Simulation summary

With DFT (PBEsol), we obtain for SrAuSbSe3 (space group P21/m) a volume of 24.8 A^3/atom.